Simulation summary

Task: estimate the LAK on r2SCAN geometries result for an O atom (bonded to 1 In, 1 Ga and 2 Zn; 3.52 Å from the defect) at an O vacancy (charge 0; the missing O was bonded to 1 Ga and 2 Zn; nearest metals Ga at 1.6 Å, Zn at 1.7 Å, Zn at 2.1 Å, Zn at 2.9 Å and Ga at 3.0 Å) in amorphous InGaZnO4 of low density (5.24 g/cm³) (remark: such values missed their lab check; a learned potential made the glass; includes a lasting rearrangement of the glass).
Answer: ¹⁷O quadrupolar coupling constant C_Q 1.15 MHz